First-principles data

SrMg9Cu3 in C2/m was studied in DFT-r2SCAN, where its density of states at the Fermi level equals 0.45 per eV per atom.
NiCuAl2 in P4/mmm was studied in DFT-r2SCAN, where its theoretical bandgap energy equals 0.00 eV.